Calculated properties

According to SCAN, Ba2SrZr2HfO9 [P-3m1] has an average electron effective mass of 0.51 m_0.

According to HSE06, ordered In0.5Ga0.5P0.5Sb0.5 [Pmmm, No. 47] (lattice parameters set to InGaAsSb values) has a calculated band gap E_g of 0.00 eV.

At the PET-OMat-S (machine-learned potential) level, ordered Mg0.5Hg0.5Se0.75Te0.25 [R3m, No. 160] shows a minimum optical phonon frequency ω_min at the Γ point (imaginary modes negative) of 20.21 cm^-1.

According to HSE06, ordered CdSe0.5Te0.5 [P-4m2, No. 115] (+2% uniaxial deformation along [100]) has a calculated band gap E_g of 1.01 eV.